DFT results

[r²SCAN] a-SiO₂/a-InGaZnO₄ interface with a nearby oxygen vacancy, 0.3 Å into the amorphous SiO2 from interface 1, total charge +1, reaction: H in the O vacancy → the vacancy + H on a nearby anion (remark: one path at one site in one model; may include a change elsewhere in the stack; not checked against measurements): energy barrier from the initial state to the transition state = 1.87 eV, reverse energy barrier = 1.38 eV, total-energy change from initial to final state = 0.49 eV
[LC-ωPBE] a Ge dangling bond (backed by two Si and one Ge) near the interface of SiO2 on relaxed Si0.25Ge0.75(001), 1.4 Å into the Si0.25Ge0.75 from interface 1, total charge 0, reaction: Ge• + H2 → Ge-H + H (remark: one path at one site in one model; the released atom ends up bonded, not free; the same calculation in HSE06 missed its lab check): energy barrier from the initial state to the transition state = 1.29 eV
[LC-ωPBE] •Ge≡Si3 dangling-bond center close to the SiO₂/relaxed Si₀.₇₅Ge₀.₂₅(001) interface, 0.5 Å into the Si0.75Ge0.25 from interface 2, total charge 0, reaction: Ge• + H2 → Ge-H + H (remark: one path at one site in one model; the released atom ends up bonded, not free; the reactants have a lower arrangement; the same calculation in HSE06 missed its lab check): energy barrier from the initial state to the transition state = 0.51 eV, total-energy change from initial to final state = -0.88 eV
[HISS] an O vacancy near the interface of amorphous La2O3 on amorphous SiO2, 2.4 Å into the amorphous La2O3 from interface 1, total charge +1, reaction: H in the O vacancy → the vacancy + H on a nearby anion (remark: one path at one site in one model; may include a change elsewhere in the stack; not checked against measurements): energy barrier from the initial state to the transition state = 2.71 eV, reverse energy barrier = 1.03 eV, total-energy change from initial to final state = 1.68 eV